Relaxed structures from a DFT study of N on Si's site near the interface of SiO2 on the polar faces of 4H-SiC

They can include metastable forms and reference structures, such as a clean host or a free molecule. Learned potentials proposed many of the starting structures, and made any amorphous part.

A periodic cell (C91H8NO63Si119, charge +2, net moment 1 μB), relaxed in r2SCAN:
282
Lattice="11.0972 0 0 -0.4268 11.089 0 -0.8096 0.6209 25.9901" pbc="T T T"
C 4.074 4.691 0.509
C 4.939 1.646 0.637
C 3.209 7.64 0.649
N 8.326 9.299 0.615
C 10.872 0.171 0.746
C 7.964 1.087 0.73
C 1.892 2.428 0.744
C 0.898 5.356 0.743
C 2.328 10.574 0.737
C 10 3.115 0.783
C 7.028 3.893 0.794
C 6.42 6.878 0.824
C 0.137 8.316 0.768
C 5.35 9.815 0.767
C 8.982 6.204 0.95
Si 3.638 2.919 1.226
Si 2.733 5.885 1.174
Si 7.068 10.368 1.233
Si 5.751 5.115 1.329
Si 1.894 8.835 1.327
Si 9.951 9.562 1.319
Si 4.049 11.043 1.342
Si 1.478 0.693 1.361
Si 6.589 2.179 1.354
Si 0.6 3.612 1.381
Si 4.947 8.091 1.356
Si 9.637 1.405 1.484
Si 8.7 4.294 1.459
Si -0.292 6.64 1.459
C 7.775 6.905 1.525
C 7.859 7.237 3.021
C 2.742 5.841 3.123
C 1.468 0.669 3.244
C 6.593 2.139 3.238
C 3.616 2.894 3.156
C 5.717 5.09 3.209
C 4.872 8.063 3.216
C 1.894 8.804 3.213
C 9.972 9.514 3.203
C 7.047 10.295 3.15
C 4.036 11.028 3.223
C 9.604 1.387 3.32
C 0.617 3.61 3.258
C 8.729 4.329 3.298
C -0.227 6.569 3.288
Si 6.17 0.409 3.845
Si 3.183 1.171 3.845
Si 2.338 4.122 3.819
Si 4.437 6.331 3.824
Si 1.494 7.073 3.844
Si 9.566 7.787 3.821
Si 6.592 8.544 3.762
Si 0.211 1.893 3.913
Si 8.295 2.604 3.906
Si 5.299 3.364 3.851
Si 10.447 4.834 3.898
Si 7.419 5.544 3.859
Si 3.598 9.306 3.851
Si 0.606 10.023 3.851
Si 8.724 10.747 3.877
C 6.172 0.4 5.739
C 3.184 1.163 5.75
C 5.311 3.367 5.745
C 2.342 4.118 5.731
C 7.439 5.593 5.736
C 4.448 6.333 5.722
C 1.488 7.068 5.737
C 9.563 7.797 5.718
C 6.605 8.543 5.68
C 3.605 9.295 5.744
C 0.2 1.892 5.788
C 8.294 2.618 5.777
C 10.442 4.842 5.769
C 0.613 10.021 5.75
C 8.724 10.75 5.758
Si 4.888 8.058 6.347
Si 1.48 0.659 6.393
Si 9.581 1.386 6.385
Si 6.583 2.121 6.379
Si 3.609 2.881 6.386
Si 0.64 3.62 6.382
Si 8.728 4.35 6.37
Si 5.722 5.101 6.358
Si 2.757 5.837 6.379
Si -0.224 6.575 6.354
Si 7.863 7.321 6.35
Si 1.904 8.793 6.377
Si 10.004 9.522 6.375
Si 7.02 10.261 6.371
Si 4.037 11.016 6.382
C 8.728 4.353 8.246
C 5.726 5.106 8.239
C -0.217 6.582 8.234
C 7.862 7.328 8.226
C 4.892 8.061 8.248
C 1.479 0.664 8.285
C 9.577 1.383 8.258
C 6.579 2.117 8.26
C 3.611 2.879 8.285
C 0.643 3.624 8.261
C 2.758 5.838 8.276
C 1.907 8.794 8.27
C 10.01 9.527 8.265
C 7.015 10.269 8.269
C 4.036 11.015 8.28
Si 6.991 3.849 8.839
Si 9.163 6.111 8.825
Si 7.875 0.906 8.915
Si 4.882 1.643 8.943
Si 1.911 2.393 8.929
Si 10.039 3.1 8.856
Si 4.033 4.602 8.92
Si 1.052 5.344 8.911
Si 6.165 6.826 8.885
Si 3.192 7.563 8.911
Si 0.2 8.296 8.898
Si 8.299 9.039 8.899
Si 5.312 9.777 8.917
Si 2.334 10.517 8.915
Si -0.66 11.256 8.907
C 10.053 3.09 10.721
C 6.983 3.845 10.689
C 9.162 6.119 10.674
C 7.879 0.917 10.826
C 1.907 2.407 10.834
C 4.038 4.607 10.826
C 1.051 5.342 10.821
C 6.167 6.828 10.782
C 3.196 7.567 10.819
C 0.194 8.293 10.789
C 8.296 9.043 10.795
C 5.311 9.781 10.823
C 2.329 10.522 10.804
C -0.667 11.271 10.799
C 4.879 1.647 10.871
Si 8.722 4.362 11.111
Si 1.47 0.675 11.423
Si 5.767 5.095 11.4
Si -0.26 6.563 11.41
Si 7.878 7.302 11.399
Si 1.895 8.8 11.431
Si 10.011 9.543 11.409
Si 9.584 1.423 11.47
Si 6.604 2.162 11.464
Si 3.599 2.902 11.516
Si 0.603 3.624 11.475
Si 2.763 5.846 11.467
Si 4.901 8.062 11.475
Si 7.018 10.279 11.454
Si 4.021 10.997 11.493
C 8.753 4.326 12.835
C 1.482 0.673 13.275
C 5.824 5.075 13.275
C -0.281 6.531 13.309
C 7.907 7.264 13.292
C 1.883 8.793 13.303
C 10.021 9.554 13.275
C 7.024 10.276 13.34
C 9.59 1.446 13.441
C 6.625 2.173 13.392
C 0.572 3.623 13.421
C 2.789 5.857 13.37
C 4.926 8.051 13.413
C 4.025 10.975 13.41
C 3.588 2.919 13.474
Si 7.638 5.437 13.818
Si 8.356 2.877 13.905
Si 10.199 4.794 13.874
Si 4.559 6.298 13.944
Si 1.423 7.073 13.92
Si 9.598 7.815 13.871
Si 0.62 10.045 13.91
Si 6.17 0.428 13.992
Si 3.167 1.145 13.984
Si 0.231 1.872 14.018
Si 5.352 3.412 13.985
Si 6.665 8.526 13.988
Si 8.731 10.774 13.954
Si 2.249 4.198 14.071
Si 3.559 9.214 14.056
C 8.716 4.411 15.162
H 1.262 7.146 15.366
O 9.541 7.947 15.497
O 6.053 0.45 15.602
O 2.963 1.023 15.611
O 5.525 3.628 15.609
O 4.807 6.161 15.565
O 6.997 8.563 15.614
O 0.675 10.215 15.551
O 8.74 10.519 15.58
O 0.442 1.662 15.67
O 1.992 4.49 15.679
O 3.333 8.939 15.665
H 8.692 4.456 16.248
Si 8.494 9.01 16.164
Si 1.539 0.545 16.253
Si 5.197 4.915 16.547
H 10.416 1.786 17.128
Si 2.405 5.138 17.125
O 2.46 6.754 17.106
Si 3.097 8.25 17.14
Si 6.227 0.763 17.173
O 7.452 1.806 17.32
O 3.885 4.562 17.419
O 6.288 5.29 17.669
O 8.775 8.966 17.726
O 4.888 1.461 17.781
O 4.565 8.189 17.797
O 1.233 11.509 17.85
O 6.1 10.415 17.874
O 10.015 1.536 17.971
O 2.109 9.115 18.085
Si 8.608 2.173 18.396
O 1.507 4.591 18.351
O 8.742 3.793 18.532
O 8.976 6.494 18.721
Si 5.6 9.077 18.654
Si 8.414 7.996 18.97
Si 1.495 10.33 18.967
O 6.8 8.079 19.067
Si 4.571 2.232 19.181
O 3.014 2.639 19.333
Si 5.905 5.051 19.272
O 5.519 3.493 19.428
Si 8.725 5.091 19.508
Si 1.889 3.733 19.69
H 4.846 5.942 19.737
O 0.085 10.016 19.679
O 8.152 1.472 19.783
O 4.87 9.568 19.994
O 0.542 3.012 20.232
O 7.247 5.251 20.154
O 2.522 10.68 20.191
O 4.983 1.179 20.331
O 9.072 8.592 20.307
O 9.814 4.882 20.68
Si 4.075 10.775 20.69
Si -0.992 9.71 20.843
O 2.405 4.719 20.906
Si 8.676 1.183 21.276
Si -0.506 3.612 21.327
O 9.261 11.007 21.312
O 9.525 2.487 21.748
O 0.934 6.699 21.846
O -0.229 9.078 22.133
O 7.367 0.943 22.221
Si 1.624 5.278 22.218
O 4.539 10.666 22.247
O 0.415 4.214 22.549
Si 0.147 7.693 22.845
Si 5.631 11.558 23.061
O 9.848 6.98 23.364
O 2.565 5.577 23.518
O 5.232 1.629 23.797
O 8.757 4.541 24.109
O 1.181 7.941 24.09
O 9.78 2.122 24.328
O 4.135 3.756 24.25
O 2.429 10.13 24.336
O 8.75 10.444 24.33
O 6.168 10.737 24.346
O 0.027 11.303 24.312
O 2.647 1.613 24.356
O 5.151 6.038 24.366
O 6.774 8.349 24.354
O 4.051 8.225 24.45
Si 3.719 5.241 24.604
Si 9.441 5.971 24.551
Si 4.096 2.244 24.731
Si 2.496 8.58 24.793
Si 10.093 0.619 24.866
Si 5.472 7.538 24.901
Si 7.352 9.801 24.862
Si 1.53 11.342 24.876
Si 8.775 3.187 25.034
O 7.442 2.19 25.325
O -0.216 5.769 25.318
O 8.282 6.684 25.514
H 1.001 3.053 25.638
H 6.262 4.498 25.691
H -0.66 8.862 25.663
H 4.478 10.433 25.667

A periodic cell (C91H8NO63Si119, charge +2, net moment 1 μB), relaxed in r2SCAN:
282
Lattice="11.0972 0 0 -0.4268 11.089 0 -0.8096 0.6209 25.9901" pbc="T T T"
O 9.679 5.666 0.339
C 4.168 4.678 0.5
C 4.972 1.673 0.622
C 6.277 7.023 0.569
C 3.217 7.627 0.594
C 8.154 8.938 0.584
C 10.845 0.043 0.74
C 7.997 1.043 0.714
C 1.946 2.356 0.746
C 7.148 3.955 0.708
C 0.16 8.222 0.735
C 5.294 9.868 0.742
C 2.325 10.549 0.728
C 10.098 2.984 0.797
C 1.114 5.245 0.751
C 7.516 7.683 1.022
Si 3.683 2.919 1.232
Si 2.857 5.852 1.181
Si 6.998 10.362 1.242
Si 6.64 2.208 1.322
Si 8.859 4.263 1.317
Si 5.861 5.201 1.264
Si -0.129 6.508 1.346
Si 4.876 8.161 1.304
Si 1.909 8.806 1.312
Si 4.034 11.081 1.343
Si 1.476 0.634 1.366
Si 0.692 3.532 1.409
Si 9.953 9.418 1.352
Si 9.674 1.312 1.498
N 8.15 7.07 2.002
C 3.664 2.906 3.148
C 2.807 5.841 3.115
C 1.494 0.656 3.239
C 6.638 2.167 3.199
C 8.806 4.377 3.183
C 5.803 5.141 3.161
C -0.213 6.538 3.199
C 4.918 8.078 3.176
C 1.925 8.793 3.193
C 10.008 9.483 3.23
C 7.063 10.31 3.151
C 4.059 11.044 3.215
C 9.64 1.366 3.319
C 0.671 3.588 3.265
C 7.925 7.311 3.361
Si 6.197 0.441 3.842
Si 5.351 3.398 3.827
Si 2.389 4.122 3.828
Si 4.498 6.348 3.819
Si 1.535 7.059 3.818
Si 3.629 9.312 3.846
Si 3.213 1.181 3.851
Si 0.247 1.878 3.926
Si 8.346 2.624 3.861
Si 10.501 4.823 3.884
Si 7.49 5.536 3.906
Si 9.677 7.788 3.944
Si 6.6 8.598 3.858
Si 0.643 10.017 3.863
Si 8.753 10.735 3.895
C 6.202 0.418 5.728
C 3.212 1.172 5.743
C 8.334 2.636 5.738
C 5.346 3.385 5.72
C 2.378 4.123 5.725
C 4.492 6.344 5.712
C 1.515 7.064 5.712
C 6.62 8.565 5.732
C 3.635 9.3 5.734
C 0.232 1.89 5.786
C 10.476 4.846 5.751
C 7.479 5.578 5.761
C 9.633 7.799 5.788
C 0.647 10.024 5.751
C 8.752 10.745 5.765
Si 1.512 0.664 6.404
Si 9.61 1.392 6.384
Si 6.618 2.141 6.369
Si 3.645 2.891 6.386
Si 0.675 3.622 6.384
Si 8.769 4.35 6.387
Si 5.755 5.106 6.373
Si 2.794 5.841 6.377
Si -0.176 6.565 6.388
Si 7.897 7.323 6.378
Si 4.909 8.067 6.377
Si 1.932 8.793 6.379
Si 10.044 9.534 6.412
Si 7.043 10.281 6.402
Si 4.065 11.026 6.384
C 9.6 1.392 8.248
C 6.608 2.129 8.245
C 8.76 4.355 8.247
C 5.75 5.113 8.242
C -0.184 6.577 8.248
C 7.887 7.333 8.237
C 1.504 0.668 8.283
C 3.641 2.886 8.275
C 0.67 3.627 8.253
C 2.784 5.844 8.268
C 4.909 8.066 8.26
C 1.93 8.795 8.263
C 10.036 9.537 8.28
C 7.037 10.282 8.281
C 4.06 11.021 8.273
Si 7.016 3.858 8.844
Si 9.188 6.113 8.838
Si 7.897 0.921 8.921
Si 4.907 1.653 8.941
Si 1.936 2.4 8.928
Si 10.066 3.105 8.86
Si 4.056 4.609 8.924
Si 1.08 5.344 8.921
Si 6.185 6.833 8.899
Si 3.211 7.567 8.921
Si 0.223 8.301 8.908
Si 8.319 9.05 8.914
Si 5.33 9.786 8.928
Si 2.355 10.522 8.916
Si -0.64 11.269 8.915
C 10.069 3.097 10.713
C 7.002 3.851 10.689
C 9.179 6.122 10.679
C 7.894 0.926 10.825
C 1.926 2.411 10.828
C 4.054 4.611 10.825
C 1.07 5.344 10.821
C 6.182 6.833 10.788
C 3.209 7.57 10.82
C 0.211 8.298 10.79
C 8.311 9.049 10.8
C 5.325 9.787 10.826
C 2.344 10.525 10.798
C -0.651 11.277 10.798
C 4.898 1.652 10.864
Si 8.749 4.356 11.116
Si 1.489 0.677 11.418
Si 5.787 5.095 11.403
Si -0.241 6.564 11.41
Si 7.897 7.302 11.404
Si 1.913 8.802 11.427
Si 10.029 9.546 11.407
Si 9.602 1.428 11.463
Si 6.622 2.167 11.462
Si 3.617 2.902 11.511
Si 0.621 3.623 11.467
Si 2.781 5.846 11.467
Si 4.916 8.064 11.477
Si 7.034 10.284 11.454
Si 4.036 11.001 11.488
C 8.75 4.343 12.837
C 1.486 0.68 13.271
C 5.826 5.085 13.281
C -0.275 6.538 13.308
C 7.911 7.276 13.297
C 1.887 8.8 13.297
C 10.025 9.562 13.271
C 7.028 10.287 13.34
C 9.594 1.456 13.432
C 6.629 2.182 13.391
C 0.576 3.628 13.413
C 2.793 5.861 13.368
C 4.928 8.059 13.416
C 4.026 10.984 13.406
C 3.593 2.922 13.472
Si 7.647 5.442 13.815
Si 8.366 2.883 13.895
Si 10.207 4.796 13.866
Si 4.562 6.302 13.939
Si 1.431 7.077 13.907
Si 9.606 7.82 13.866
Si 0.625 10.048 13.894
Si 8.739 10.783 13.942
Si 6.172 0.436 13.979
Si 3.168 1.148 13.981
Si 0.233 1.877 13.999
Si 5.357 3.417 13.978
Si 6.67 8.533 13.981
Si 3.561 9.221 14.045
Si 2.254 4.198 14.055
C 8.732 4.41 15.162
H 1.267 7.155 15.353
O 9.545 7.958 15.496
O 0.666 10.213 15.539
O 6.03 0.463 15.592
O 2.949 1.024 15.612
O 5.512 3.631 15.609
O 4.786 6.166 15.569
O 6.995 8.577 15.614
O 8.744 10.533 15.574
O 0.423 1.665 15.659
O 1.986 4.483 15.669
O 3.315 8.95 15.659
Si 8.495 9.023 16.148
Si 1.515 0.547 16.233
H 8.713 4.453 16.249
Si 5.174 4.916 16.539
H 10.374 1.773 17.089
Si 2.385 5.136 17.109
O 2.434 6.75 17.102
Si 3.049 8.254 17.118
Si 6.174 0.796 17.154
O 7.403 1.835 17.314
O 3.864 4.562 17.424
O 6.258 5.294 17.673
O 8.757 8.98 17.719
O 4.838 1.516 17.753
O 4.503 8.21 17.806
O 1.163 11.502 17.841
O 9.978 1.557 17.945
O 6.03 10.454 17.881
O 2.033 9.099 18.063
O 1.472 4.603 18.34
Si 8.571 2.185 18.373
O 8.704 3.8 18.555
Si 5.55 9.099 18.637
O 8.938 6.503 18.723
Si 8.362 8.006 18.942
Si 1.425 10.315 18.941
O 6.751 8.092 19.028
Si 4.52 2.267 19.161
Si 5.856 5.073 19.268
O 2.965 2.671 19.366
O 5.469 3.518 19.454
Si 8.672 5.106 19.512
Si 1.823 3.757 19.687
H 4.799 5.969 19.73
O 0.046 9.985 19.722
O 8.119 1.462 19.756
O 4.842 9.574 20.003
O 2.467 10.684 20.146
O 0.475 3.025 20.226
O 7.196 5.277 20.16
O 4.939 1.186 20.285
O 8.983 8.601 20.302
Si 4.01 10.789 20.636
O 9.75 4.896 20.703
Si 10.026 9.697 20.849
O 2.285 4.763 20.921
Si 8.616 1.181 21.251
Si -0.58 3.606 21.32
O 9.208 11.012 21.324
O 9.441 2.492 21.749
O 0.734 6.658 21.96
O 7.297 0.936 22.188
O -0.409 9.037 22.191
O 4.408 10.714 22.212
Si 1.512 5.261 22.256
O 0.326 4.168 22.579
Si 0.01 7.698 22.947
Si 5.553 11.54 23
O 2.482 5.559 23.54
O 9.768 7.032 23.709
O 5.24 1.589 23.856
O 1.092 7.989 24.125
O 4.098 3.733 24.192
O 3.935 8.207 24.162
O 6.777 8.182 24.17
O 6.076 10.582 24.198
O 9.809 2.058 24.31
O 8.764 4.549 24.265
O 5.089 6.017 24.285
O 2.424 10.147 24.316
O 8.678 10.408 24.316
O 0.004 11.22 24.315
O 2.619 1.612 24.366
Si 3.675 5.209 24.579
Si 4.076 2.238 24.726
Si 5.337 7.565 24.666
Si 2.458 8.59 24.727
Si 7.279 9.675 24.693
Si 9.626 5.836 24.772
Si 1.509 11.334 24.873
Si 9.643 11.632 24.859
Si 8.831 3.103 25.065
O 7.484 2.123 25.317
O 0.046 5.573 25.315
H 1.038 3.01 25.643
H 6.319 4.534 25.604
H -0.638 8.857 25.63
H 4.451 10.502 25.64

A periodic cell (C91H8NO63Si119, charge +2, net moment 1 μB), relaxed in r2SCAN:
282
Lattice="11.0972 0 0 -0.4268 11.089 0 -0.8096 0.6209 25.9901" pbc="T T T"
O 9.678 5.688 0.371
N 6.161 7.064 0.444
C 4.176 4.688 0.496
C 4.974 1.676 0.624
C 3.216 7.632 0.585
C 8.137 8.966 0.564
C 10.836 0.048 0.731
C 7.989 1.065 0.721
C 1.945 2.362 0.742
C 7.149 3.985 0.699
C 1.121 5.248 0.749
C 0.161 8.227 0.732
C 5.304 9.863 0.732
C 2.326 10.554 0.723
C 10.094 2.998 0.802
C 7.425 7.689 0.997
Si 3.683 2.914 1.236
Si 2.857 5.857 1.18
Si 7.021 10.358 1.238
Si 6.64 2.219 1.325
Si 8.858 4.281 1.327
Si 5.857 5.189 1.273
Si 4.869 8.165 1.282
Si 1.907 8.812 1.309
Si 9.932 9.415 1.337
Si 4.04 11.078 1.34
Si 1.472 0.636 1.362
Si 0.69 3.537 1.411
Si -0.107 6.516 1.35
Si 9.669 1.321 1.498
C 7.757 7.068 2.093
C 3.665 2.904 3.147
C 2.811 5.842 3.112
C 1.498 0.658 3.234
C 6.64 2.169 3.2
C 8.804 4.382 3.191
C 5.8 5.145 3.161
C -0.208 6.542 3.196
C 4.953 8.061 3.154
C 1.937 8.793 3.188
C 10.018 9.489 3.22
C 7.072 10.3 3.156
C 4.068 11.041 3.21
C 9.642 1.369 3.319
C 0.672 3.592 3.266
C 7.96 7.301 3.453
Si 6.207 0.434 3.841
Si 3.217 1.177 3.848
Si 5.35 3.394 3.828
Si 2.39 4.122 3.829
Si 4.501 6.348 3.821
Si 1.54 7.06 3.816
Si 3.645 9.306 3.835
Si 0.25 1.88 3.925
Si 8.349 2.627 3.863
Si 10.501 4.827 3.887
Si 7.495 5.548 3.923
Si 9.682 7.799 3.939
Si 6.626 8.592 3.883
Si 0.648 10.018 3.857
Si 8.759 10.735 3.895
C 6.206 0.419 5.728
C 3.216 1.17 5.74
C 8.338 2.635 5.74
C 5.348 3.385 5.72
C 2.381 4.123 5.724
C 4.497 6.344 5.713
C 1.519 7.063 5.709
C 3.642 9.296 5.725
C 0.651 10.024 5.747
C 0.235 1.891 5.785
C 10.477 4.847 5.754
C 7.478 5.565 5.78
C 9.641 7.801 5.791
C 6.616 8.571 5.753
C 8.757 10.743 5.766
Si 1.515 0.663 6.402
Si 9.613 1.389 6.385
Si 6.622 2.14 6.369
Si 3.647 2.889 6.385
Si 0.676 3.622 6.385
Si 8.77 4.347 6.394
Si 5.759 5.103 6.38
Si 2.797 5.841 6.377
Si -0.174 6.568 6.39
Si 7.901 7.32 6.381
Si 4.913 8.067 6.384
Si 1.937 8.792 6.374
Si 10.049 9.532 6.413
Si 7.047 10.283 6.409
Si 4.07 11.024 6.38
C 9.603 1.392 8.249
C 6.611 2.129 8.245
C 5.75 5.111 8.247
C -0.18 6.576 8.249
C 7.891 7.332 8.241
C 1.507 0.667 8.281
C 3.643 2.885 8.275
C 0.673 3.627 8.253
C 8.765 4.353 8.254
C 2.787 5.843 8.268
C 4.91 8.064 8.264
C 1.934 8.794 8.26
C 10.04 9.537 8.282
C 7.041 10.284 8.286
C 4.063 11.019 8.27
Si 7.019 3.857 8.847
Si 9.191 6.112 8.841
Si 7.901 0.921 8.924
Si 4.91 1.651 8.94
Si 1.938 2.399 8.928
Si 10.069 3.103 8.862
Si 4.057 4.608 8.927
Si 1.083 5.343 8.921
Si 6.188 6.832 8.902
Si 3.212 7.566 8.922
Si 0.226 8.301 8.908
Si 8.322 9.049 8.915
Si 5.334 9.786 8.929
Si 2.358 10.521 8.914
Si -0.637 11.268 8.915
C 10.072 3.096 10.716
C 7.004 3.85 10.691
C 9.182 6.121 10.682
C 7.897 0.926 10.827
C 1.929 2.41 10.827
C 4.056 4.61 10.827
C 1.072 5.343 10.822
C 6.185 6.832 10.791
C 3.211 7.569 10.822
C 0.213 8.297 10.791
C 8.314 9.048 10.802
C 5.328 9.786 10.827
C 2.347 10.524 10.797
C -0.649 11.277 10.799
C 4.901 1.652 10.864
Si 8.752 4.356 11.117
Si 1.492 0.676 11.417
Si 5.789 5.095 11.405
Si -0.238 6.563 11.411
Si 7.9 7.302 11.406
Si 1.915 8.801 11.427
Si 10.032 9.545 11.407
Si 9.605 1.428 11.465
Si 6.624 2.166 11.464
Si 3.619 2.901 11.511
Si 0.624 3.622 11.467
Si 2.782 5.845 11.468
Si 4.918 8.063 11.477
Si 7.037 10.284 11.454
Si 4.038 11 11.488
C 8.751 4.342 12.839
C 1.488 0.679 13.271
C 5.827 5.085 13.283
C -0.273 6.538 13.309
C 7.912 7.275 13.299
C 1.889 8.8 13.296
C 10.026 9.561 13.272
C 7.029 10.286 13.341
C 9.595 1.456 13.433
C 6.631 2.181 13.393
C 0.578 3.628 13.413
C 2.795 5.861 13.369
C 4.929 8.059 13.417
C 4.027 10.984 13.406
C 3.594 2.921 13.472
Si 7.649 5.441 13.817
Si 8.368 2.882 13.897
Si 10.209 4.796 13.866
Si 4.563 6.302 13.94
Si 1.433 7.077 13.908
Si 9.608 7.82 13.867
Si 0.627 10.047 13.894
Si 8.74 10.783 13.943
Si 6.173 0.435 13.979
Si 3.17 1.148 13.981
Si 0.234 1.877 13.998
Si 5.358 3.417 13.979
Si 6.672 8.532 13.982
Si 3.563 9.22 14.044
Si 2.256 4.197 14.055
C 8.734 4.409 15.164
H 1.27 7.157 15.353
O 9.547 7.959 15.498
O 0.666 10.213 15.539
O 6.027 0.458 15.592
O 2.949 1.023 15.612
O 5.512 3.631 15.611
O 4.785 6.167 15.57
O 6.995 8.577 15.615
O 8.745 10.532 15.575
O 0.423 1.666 15.658
O 1.986 4.482 15.669
O 3.315 8.95 15.659
Si 8.495 9.023 16.148
Si 1.514 0.547 16.231
H 8.715 4.453 16.25
Si 5.172 4.916 16.54
H 10.37 1.772 17.083
Si 2.383 5.136 17.109
O 2.432 6.75 17.103
Si 3.046 8.255 17.117
Si 6.17 0.798 17.152
O 7.401 1.835 17.307
O 3.862 4.562 17.425
O 4.835 1.527 17.745
O 6.254 5.295 17.675
O 8.754 8.98 17.72
O 4.499 8.212 17.808
O 1.159 11.503 17.839
O 9.976 1.562 17.942
O 6.02 10.46 17.887
O 2.028 9.099 18.06
O 1.467 4.604 18.338
Si 8.567 2.186 18.367
O 8.697 3.801 18.554
Si 5.544 9.102 18.639
O 8.93 6.502 18.722
Si 8.357 8.005 18.941
Si 1.418 10.315 18.936
O 6.746 8.096 19.03
Si 4.514 2.27 19.155
Si 5.851 5.075 19.269
O 2.959 2.672 19.365
O 5.461 3.521 19.458
Si 8.665 5.106 19.512
O 8.113 1.462 19.749
Si 1.816 3.757 19.684
H 4.795 5.973 19.731
O 0.038 9.982 19.715
O 4.834 9.572 20.007
O 2.457 10.684 20.142
O 0.468 3.024 20.223
O 7.191 5.278 20.162
O 4.935 1.184 20.272
O 8.98 8.595 20.304
Si 4 10.792 20.629
O 9.744 4.894 20.703
Si 10.02 9.696 20.843
O 2.275 4.762 20.92
Si 8.606 1.179 21.244
Si -0.588 3.602 21.316
O 9.199 11.01 21.313
O 9.432 2.488 21.745
O 0.72 6.652 21.967
O 7.284 0.938 22.177
O -0.411 9.04 22.186
O 4.386 10.726 22.208
Si 1.499 5.254 22.256
O 0.318 4.16 22.579
Si -0.001 7.701 22.946
Si 5.549 11.528 22.994
O 2.476 5.545 23.54
O 9.755 7.051 23.719
O 5.252 1.565 23.881
O 1.087 7.989 24.119
O 3.927 8.215 24.145
O 4.119 3.728 24.192
O 6.784 8.156 24.217
O 6.077 10.532 24.154
O 9.814 2.084 24.311
O 8.749 4.574 24.279
O 5.083 6.015 24.277
O 2.416 10.153 24.309
O 8.678 10.437 24.28
O 0.004 11.242 24.308
O 2.625 1.619 24.364
Si 3.672 5.198 24.574
Si 5.322 7.563 24.616
Si 4.085 2.233 24.73
Si 2.447 8.598 24.72
Si 7.302 9.68 24.701
Si 9.612 5.857 24.785
Si 9.639 11.65 24.848
Si 1.507 11.344 24.869
Si 8.829 3.119 25.07
O 7.487 2.136 25.317
O 0.037 5.588 25.315
H 1.036 3.018 25.64
H 6.323 4.544 25.596
H -0.636 8.856 25.627
H 4.468 10.51 25.629
